Computed values

Sc2CSe (R3m), (11-20)-oriented surface, t_film = 5.6 Å / r²SCAN / theoretical smallest direct gap 1.110 eV
K2LaO6At (Fm-3m), (110) surface, 6.1 Å film / TASK / theoretical smallest direct gap 1.828 eV
In5NP3As (Cm), (010)-oriented surface, t_film = 8.1 Å / r²SCAN+D3(BJ) / theoretical smallest direct gap 1.339 eV
chalcopyrite zinc germanium nitride, (110)-oriented surface, t_film = 9.6 Å / HSEsol / theoretical smallest direct gap 2.709 eV; vs lab value: bulk ZnGeN2 (orthorhombic, Pna21): band gap = 3.3 eV
Ba2PbF6 (Immm) / vdW-DF / theoretical smallest direct gap 5.396 eV
SrMg2I6 (C2/m), two-dimensional crystal, 1 ML / HSE06+D3 / theoretical smallest direct gap 4.609 eV
Al5P4Sb (I-4), (100)-oriented surface, t_film = 17.7 Å / r²SCAN / theoretical smallest direct gap 1.345 eV
Ca2Ta2O7 (calcium pyrotantalate) (C2/m), (110)-oriented surface, t_film = 10.9 Å / HSE / theoretical smallest direct gap 5.663 eV
MgZn5O6 (C2/m), (100)-oriented surface, t_film = 6.4 Å / HSE / theoretical smallest direct gap 2.531 eV
CdHg2Zn2Se5 (Imm2), (010)-oriented surface, t_film = 8.3 Å / HISS / theoretical smallest direct gap 1.973 eV
OsTlO3 (R-3), (11-20)-oriented surface, t_film = 10.7 Å / HSE12s+SOC / theoretical smallest direct gap 0.217 eV
Y2Sc2AlN5 (C2/m), (100)-oriented surface, t_film = 18.8 Å / HSE12s / theoretical smallest direct gap 0.504 eV